r²SCAN+U run on Co1 K2 O9 Si3 [No. 176] finished: largest atomic moment = 1.03 μB, magnetisation = 0.00 T, lead of parallel spins over the best other order = -8 meV per magnetic atom
r²SCAN run on Ge8 Ru15 Ti9 [No. 38] finished: largest atomic moment = 1.08 μB, lead of parallel spins over the best other order = -5.7 meV per magnetic atom
r²SCAN run on Ba3 Nb2 O9 Pd1 [No. 164] finished: largest atomic moment = 1.30 μB, magnetisation = 0.00 T, lead of parallel spins over the best other order = -14 meV per magnetic atom
r²SCAN run on Ba2 Gd5 Sb3 Te4 [No. 156] (remark: the magnetic order is undecided) finished: largest atomic moment = 7.36 μB, magnetisation = 0.19 T, size of the spin polarisation at Fermi level = 6 %, lead of parallel spins over the best other order = -11 meV per magnetic atom
r²SCAN run on Ca1 Co1 N1 [No. 123] finished: largest atomic moment = 1.36 μB, magnetisation = 0.00 T, lead of parallel spins over the best other order = -281 meV per magnetic atom
r²SCAN run on Zr2Fe2GeSi [Pmc21] finished: largest atomic moment = 2.46 μB, magnetisation = 0.51 T, size of the spin polarisation at Fermi level = 15 %, lead of parallel spins over the best other order = 24 meV per magnetic atom
r²SCAN+U run on O6 Sr2 Ti1 V1 [No. 139] finished: largest atomic moment = 0.75 μB, magnetisation = 0.00 T, lead of parallel spins over the best other order = -18 meV per magnetic atom
r²SCAN run on Al4 Fe1 Ru1 [No. 22] finished: largest atomic moment = 1.32 μB, magnetisation = 0.00 T, lead of parallel spins over the best other order = -38 meV per magnetic atom
r²SCAN+rVV10 run on Cl6 Cu2 Re1 [No. 148] finished: largest atomic moment = 1.71 μB, magnetisation = 0.00 T, lead of parallel spins over the best other order = -25 meV per magnetic atom
r²SCAN run on LaPrNi8Ru2 [Pmma] (remark: 4f moments left out) finished: largest atomic moment = 0.97 μB, magnetisation = 0.38 T, size of the spin polarisation at Fermi level = 35 %, lead of parallel spins over the best other order = 9 meV per magnetic atom
r²SCAN run on WMn3B4 [Pm] finished: largest atomic moment = 2.54 μB, magnetisation = 1.15 T, size of the spin polarisation at Fermi level = 9 %, lead of parallel spins over the best other order = 75 meV per magnetic atom
r²SCAN run on Ag1 Cl6 Na2 Ti1 [No. 163] (remark: the magnetic order is undecided) finished: largest atomic moment = 0.82 μB, magnetisation = 0.05 T, lead of parallel spins over the best other order = 0.0 meV per magnetic atom